First-principles data

Calculations on CdHgS2 [P3m1] with PET-OMAD-S (machine-learned potential) yield an E_f of -0.41 eV/atom. Calculations on CsLiHgS2 [I-4m2] with DFT (r2SCAN) yield a hole effective mass (harmonic mean over directions) of 0.663 m₀. Calculations on Ti3InN [Pm-3m] (-2% biaxial strain in the (001) plane) with DFT (r2SCAN) yield a volume of 14.6 Å³/atom. With hybrid DFT (HSE06), we obtain for Pt4Nb3Ta5 [I4mm] a D(E) averaged from about 0.4 eV below to about 0.4 eV above EF of 0.613 states/eV per atom, a G_VRH of 74.38 GPa, an E_Hill of 201.0 GPa, a highest phonon frequency at q = 0 for the cell used in the calculation of 243.1 cm⁻¹, an energy of mixing ΔE_mix (reference states: Nb2Pt and Ta2Pt, both in space group P4/nmm) of -21.24 meV atom⁻¹ and a ν (Hill average) of 0.351. Measurements on unstrained InP (F-43m) find a band gap of 1.34 eV (298 K). With CAM-B3LYP, we obtain for zinc blende InP [F-43m] (-1.5% biaxial strain in the (110) plane) a theoretical bandgap energy of 3.82 eV. With PBEsol+DMFT, we obtain for Co3Ge [Pm-3m] a max. long-lived d moment (PM state) of 0.476 Bohr magnetons, a maximum short-time (τ = 0) d-shell moment of 1.487 Bohr magnetons and a QP mass enhancement of 1.824. Calculations on AlVO4 [F-43m] with CHGNet 0.3.0 (machine-learned potential) yield a polycrystalline longitudinal sound velocity of 7.436 km s⁻¹, a transverse elastic wave velocity in the polycrystal of 2.852 km s⁻¹ and a θD^el of 345.1 K. Calculations on ZnSr2 [I4/mmm] with hybrid DFT (HSE06) yield a theoretical bandgap energy of 0.00 eV. Calculations on ScAg2F5 [Immm] (at 1.5 GPa) with DFT (PBEsol) (remark: without LO-TO splitting) yield a top zone-centre optical mode of 524 cm⁻¹. Calculations on AlRu2Fe [R-3m] with PET-OMat-S (machine-learned potential) yield a θD^el of 496.3 K. With hybrid DFT (HSE06), we obtain for Sc2Ti2BiSb [I4mm] a D(E) averaged from about 0.2 eV below to about 0.2 eV above EF of 0.894 states/eV per atom. With PET-OMat-S (machine-learned potential), we obtain for MgZn4S4Se [Imm2] a volume of 21.4 Å³/atom.